Simulation summary

GGA-PBEsol predicts that Bi2MgO4 in C2/m, No. 12 has a mean atomic volume of 14.8 Å³/atom.